According to r2SCAN+D3(BJ)-ATM, tetragonal AlP [P4<sub>2</sub>/mnm] ((100) in-plane biaxial strain of +3%) has a minimum optical phonon frequency ω<sub>min</sub> at the Γ point (imaginary modes negative) of 60.71 cm^-1, an orientationally averaged electronic relative permittivity ε<sub>r</sub>,∞ of 7.252 and a directionally averaged long-wavelength refractive index of 2.693. Experiment gives unstrained AlP (F-43m) an electronic permittivity of 7.54. Experiment gives unstrained AlP (zincblende, F-43m) a refractive index of 3 (300 K).